Crystal & Case & Theory & Remark & Energy as two hydroxyls less that as the whole molecule [eV] \\
\hline
one added water molecule (whole or as two hydroxyls) in amorphous In-Ga-Zn oxide (In:Ga:Zn = 3:2:1) & at a site beside a void where it rests at charge 0 as two hydroxyls, with O bonded to Ga at 1.98 Å, In at 2.23 Å, In at 2.44 Å, and O bonded to Ga at 1.97 Å, In at 2.18 Å & HSE06 (relaxed in HSE06) & a learned potential made the glass; not checked against measurements, and a related check on crystals missed; one site in one model & -0.98 \\
one absorbed water molecule (undissociated or split into a hydroxyl pair) in amorphous InGaZnO$_{4}$ at a reduced mass density of 5.24 g/cm³ & at a site beside a void where it rests at charge 0 as two hydroxyls, with O bonded to Zn at 1.99 Å, Zn at 2.04 Å, In at 2.25 Å, and O bonded to Zn at 2.02 Å, In at 2.18 Å & HISS & a learned potential made the glass; not checked against measurements, and a related check on crystals missed; one site in one model & -0.12 \\
one added water molecule (whole or as two hydroxyls) in amorphous Ga-Zn oxide (Ga:Zn = 1:1) & at a site beside a void where it rests at charge 0 as two hydroxyls, with O bonded to Zn at 2.10 Å, Zn at 2.16 Å, Ga at 2.16 Å, and O bonded to Ga at 1.88 Å, Zn at 2.17 Å, Zn at 2.44 Å & r²SCAN & a learned potential made the glass; not checked against measurements, and a related check on crystals missed; one site in one model & -0.44 \\
one added water molecule (whole or as two hydroxyls) in amorphous In-Zn oxide (In:Zn = 1:3) & at a site beside a void where it rests at charge 0 as two hydroxyls, with O bonded to Zn at 2.00 Å, Zn at 2.02 Å, Zn at 2.04 Å, and O bonded to In at 2.16 Å, Zn at 2.21 Å, Zn at 2.26 Å & r²SCAN & a learned potential made the glass; not checked against measurements, and a related check on crystals missed; one site in one model & -0.52 \\
single water molecule incorporated molecularly or as two hydroxyl groups in amorphous indium gallium zinc oxide (In:Ga:Zn = 1:3:6) & mean over sites beside voids & r²SCAN & a learned potential made the glass; not checked against measurements, and a related check on crystals missed & -0.44 \\
single water molecule incorporated molecularly or as two hydroxyl groups in amorphous indium gallium zinc oxide (In:Ga:Zn = 10:1:1) & mean over sites beside voids & DD-PBE0 & a learned potential made the glass; not checked against measurements, and a related check on crystals missed & -0.73 \\
one added water molecule (whole or as two hydroxyls) in amorphous In-Ga-Zn oxide (In:Ga:Zn = 1:3:2) & at a site beside a void where it rests at charge 0 as two hydroxyls, with O bonded to Ga at 1.81 Å, Zn at 1.97 Å, and O bonded to Ga at 1.91 Å, Ga at 2.05 Å, Zn at 2.24 Å & HSE & a learned potential made the glass; not checked against measurements, and a related check on crystals missed; one site in one model & -0.25 \\
one added water molecule (whole or as two hydroxyls) in amorphous In-Ga oxide (In:Ga = 2:1) & at a site beside a void where it rests at charge 0 as two hydroxyls, with O bonded to Ga at 1.91 Å, In at 2.25 Å, and O bonded to In at 2.09 Å, In at 2.13 Å & HISS & a learned potential made the glass; not checked against measurements, and a related check on crystals missed; one site in one model & -0.85 \\
single water molecule incorporated molecularly or as two hydroxyl groups in amorphous indium gallium zinc oxide (In:Ga:Zn = 4:2:3) & at a site beside a void where it rests at charge 0 as two hydroxyls, with O bonded to Zn at 2.12 Å, In at 2.18 Å, In at 2.21 Å, and O bonded to In at 2.19 Å, In at 2.25 Å, In at 2.43 Å & DD-PBE0 & a learned potential made the glass; not checked against measurements, and a related check on crystals missed; one site in one model & -0.73 \\
single water molecule incorporated molecularly or as two hydroxyl groups in amorphous indium gallium zinc oxide (In:Ga:Zn = 1:4:1) & at a site beside a void where it rests at charge 0 as two hydroxyls, with O bonded to In at 2.10 Å, In at 2.20 Å, and O bonded to Zn at 1.97 Å, In at 2.16 Å & HISS & a learned potential made the glass; not checked against measurements, and a related check on crystals missed; one site in one model & -0.47 \\
single water molecule incorporated molecularly or as two hydroxyl groups in amorphous indium gallium zinc oxide (In:Ga:Zn = 5:1:6) & at a site beside a void where it rests at charge 0 as two hydroxyls, with O bonded to Zn at 1.99 Å, In at 2.30 Å, In at 2.47 Å, and O bonded to Zn at 2.01 Å, Zn at 2.03 Å, In at 2.16 Å & HSE & a learned potential made the glass; not checked against measurements, and a related check on crystals missed; one site in one model & -0.57 \\
one added water molecule (whole or as two hydroxyls) in amorphous In-Ga-Zn oxide (In:Ga:Zn = 2:1:3) & at a site beside a void where it rests at charge 0 as two hydroxyls, with O bonded to Zn at 1.92 Å, Zn at 2.01 Å, In at 2.25 Å, and O bonded to Zn at 1.92 Å, Zn at 2.06 Å, Zn at 2.20 Å & r²SCAN & a learned potential made the glass; not checked against measurements, and a related check on crystals missed; one site in one model & -0.33 \\
one added water molecule (whole or as two hydroxyls) in amorphous Ga-Zn oxide (Ga:Zn = 2:1) & at a site beside a void where it rests at charge 0 as two hydroxyls, with O bonded to Zn at 2.03 Å, Zn at 2.10 Å, Zn at 2.11 Å, and O bonded to Ga at 1.88 Å, Zn at 2.09 Å & DD-PBE0 & a learned potential made the glass; not checked against measurements, and a related check on crystals missed; one site in one model & -0.25 \\
single water molecule incorporated molecularly or as two hydroxyl groups in amorphous indium gallium zinc oxide (In:Ga:Zn = 1:1:2) & at a site beside a void where it rests at charge 0 as two hydroxyls, with O bonded to Ga at 1.87 Å, Zn at 2.03 Å, and O bonded to Zn at 2.04 Å, Zn at 2.19 Å, In at 2.19 Å & HSE06 (relaxed in HSE06) & a learned potential made the glass; not checked against measurements, and a related check on crystals missed; one site in one model; includes a lasting rearrangement of the glass & -0.33 \\
single water molecule incorporated molecularly or as two hydroxyl groups in amorphous indium gallium zinc oxide (In:Ga:Zn = 4:1:1) & at a site beside a void where it rests at charge 0 as two hydroxyls, with O bonded to In at 2.17 Å, In at 2.22 Å, In at 2.26 Å, and O bonded to In at 2.24 Å, In at 2.24 Å & DD-PBE0 & a learned potential made the glass; not checked against measurements, and a related check on crystals missed; one site in one model; includes a lasting rearrangement of the glass & -0.24 \\
one added water molecule (whole or as two hydroxyls) in amorphous In-Zn oxide (In:Zn = 5:1) & at a site beside a void where it rests at charge 0 as two hydroxyls, with O bonded to In at 2.12 Å, In at 2.12 Å, In at 2.19 Å, and O bonded to Zn at 2.13 Å, Zn at 2.15 Å, In at 2.16 Å & r²SCAN & a learned potential made the glass; not checked against measurements, and a related check on crystals missed; one site in one model & -0.46 \\
one added water molecule (whole or as two hydroxyls) in amorphous In-Ga oxide (In:Ga = 1:5) & at a site beside a void where it rests at charge 0 as two hydroxyls, with O bonded to Ga at 1.96 Å, Ga at 2.25 Å, In at 2.31 Å, and O bonded to Ga at 1.91 Å, Ga at 1.96 Å & r²SCAN & a learned potential made the glass; not checked against measurements, and a related check on crystals missed; one site in one model & -0.38 \\
one added water molecule (whole or as two hydroxyls) in amorphous In-Ga-Zn oxide (In:Ga:Zn = 2:1:2) & at a site beside a void where it rests at charge 0 as two hydroxyls, with O bonded to Zn at 1.90 Å, In at 2.18 Å, and O bonded to Zn at 2.06 Å, Zn at 2.16 Å, Zn at 2.22 Å & HISS & a learned potential made the glass; not checked against measurements, and a related check on crystals missed; one site in one model; includes a lasting rearrangement of the glass & -0.20 \\
one added water molecule (whole or as two hydroxyls) in amorphous In-Ga-Zn oxide (In:Ga:Zn = 2:1:1) & at a site beside a void where it rests at charge 0 as two hydroxyls, with O bonded to In at 2.14 Å, In at 2.14 Å, and O bonded to Zn at 2.06 Å, In at 2.12 Å & HSE & a learned potential made the glass; not checked against measurements, and a related check on crystals missed; one site in one model & -0.47 \\
one added water molecule (whole or as two hydroxyls) in amorphous In-Ga-Zn oxide (In:Ga:Zn = 3:1:1) & at a site beside a void where it rests at charge 0 as two hydroxyls, with O bonded to Zn at 2.04 Å, Zn at 2.08 Å, Zn at 2.12 Å, and O bonded to Ga at 2.10 Å, In at 2.12 Å, Zn at 2.12 Å & DD-PBE0 & a learned potential made the glass; not checked against measurements, and a related check on crystals missed; one site in one model & -0.50 \\
single water molecule incorporated molecularly or as two hydroxyl groups in amorphous indium gallium zinc oxide (In:Ga:Zn = 3:1:2) & at a site beside a void where it rests at charge 0 as two hydroxyls, with O bonded to Ga at 2.10 Å, In at 2.31 Å, In at 2.42 Å, and O bonded to Ga at 1.93 Å, In at 2.12 Å, Zn at 2.40 Å & DD-PBE0 & a learned potential made the glass; not checked against measurements, and a related check on crystals missed; one site in one model; includes a lasting rearrangement of the glass & -0.81 \\
one added water molecule (whole or as two hydroxyls) in amorphous In-Ga oxide (In:Ga = 3:1) & at a site beside a void where it rests at charge 0 as two hydroxyls, with O bonded to In at 2.15 Å, In at 2.24 Å, In at 2.39 Å, and O bonded to In at 2.24 Å, In at 2.27 Å & r²SCAN & a learned potential made the glass; not checked against measurements, and a related check on crystals missed; one site in one model & -0.41 \\
one added water molecule (whole or as two hydroxyls) in amorphous In-Ga oxide (In:Ga = 1:1) & at a site beside a void where it rests at charge 0 as two hydroxyls, with O bonded to In at 2.13 Å, In at 2.21 Å, and O bonded to In at 2.13 Å, In at 2.14 Å & r²SCAN & a learned potential made the glass; not checked against measurements, and a related check on crystals missed; one site in one model & -0.53 \\
extra H2O (molecular or dissociated to form two hydroxyls) in amorphous In$_{2}$O$_{3}$ & mean over sites beside voids & DD-PBE0 & a learned potential made the glass; not checked against measurements, and a related check on crystals missed & -0.59 \\
one added water molecule (whole or as two hydroxyls) in amorphous In-Zn oxide (In:Zn = 2:1) & at a site beside a void where it rests at charge 0 as two hydroxyls, with O bonded to Zn at 2.05 Å, In at 2.16 Å, In at 2.22 Å, and O bonded to Zn at 1.93 Å, In at 2.12 Å & HSE06 (relaxed in HSE06) & a learned potential made the glass; not checked against measurements, and a related check on crystals missed; one site in one model; the glass itself moved as HSE06 relaxed it & -0.21 \\
one added water molecule (whole or as two hydroxyls) in amorphous In-Ga oxide (In:Ga = 1:2) & at a site beside a void where it rests at charge 0 as two hydroxyls, with O bonded to Ga at 1.85 Å, Ga at 1.87 Å, and O bonded to In at 2.18 Å, In at 2.22 Å, Ga at 2.25 Å & r²SCAN & a learned potential made the glass; not checked against measurements, and a related check on crystals missed; one site in one model & -0.51 \\
one added water molecule (whole or as two hydroxyls) in amorphous Ga-Zn oxide (Ga:Zn = 1:2) & at a site beside a void where it rests at charge 0 as two hydroxyls, with O bonded to Ga at 1.90 Å, Zn at 2.02 Å, Zn at 2.43 Å, and O bonded to Zn at 1.96 Å, Zn at 1.97 Å & HISS & a learned potential made the glass; not checked against measurements, and a related check on crystals missed; one site in one model & -0.53 \\